reaction CH3CH(CH3)OH* → CH3C(CH3)OH* + H* on Ru(0001) precovered with 1.3 hfac per nm², 1.59 nm² cell, hfac: hexafluoroacetylacetonate; harmonic transition-state theory on RPBE//rev-vdW-DF2 (remark: may be too fast, as any rise to the separated fragments isn't counted); log10 of the forward rate constant in s⁻¹ at 200 °C 0.5; log10 of the forward rate constant in s⁻¹ at 300 °C 2.6; log10 of the forward rate constant in s⁻¹ at 400 °C 4.1
elementary step CHCHCH* + * → C2H2* + CH* on Ir(100); harmonic transition-state theory on r²SCAN+rVV10//rev-vdW-DF2 (remark: the same calculation in rev-vdW-DF2 missed its lab check on barriers); log10 of the forward rate constant in s⁻¹ at 200 °C 3.6; log10 of the forward rate constant in s⁻¹ at 300 °C 5.2; log10 of the forward rate constant in s⁻¹ at 400 °C 6.4; log10 of the site-normalized backward rate constant in s⁻¹ at unit coverages, 300 °C -1.8
bond scission of adsorbed CH3F that gives CH3* and F* on rhodium (100); harmonic transition-state theory on rev-vdW-DF2 (remark: this method missed its lab check on barriers; a lower path, on which other bonds change too, may exist); log10 of the forward rate constant in s⁻¹ at 200 °C -0.6; log10 of the forward rate constant in s⁻¹ at 300 °C 1.8; log10 of the forward rate constant in s⁻¹ at 400 °C 3.5; log10 of the site-normalized backward rate constant in s⁻¹ at unit coverages, 300 °C -4.1; reactive sticking coefficient at 300 °C (log10) -10.5
reaction chd* → cyclo[CH2CHCHCHCHCH]* + H* on Mo(110) precovered with 10.7 O per nm², 1.12 nm² cell, chd: 1,3-cyclohexadiene; harmonic transition-state theory on r²SCAN+rVV10//rev-vdW-DF2 (remark: the same calculation in rev-vdW-DF2 missed its lab check on clean surfaces' barriers; the layer rearranges into a higher form than its reference, and a lower one may exist; the layer has a lower arrangement that the search missed; may be too fast, as any rise to the separated fragments isn't counted); log10 of the forward rate constant in s⁻¹ at 200 °C 10.1; log10 of the forward rate constant in s⁻¹ at 300 °C 10.6; log10 of the forward rate constant in s⁻¹ at 400 °C 10.9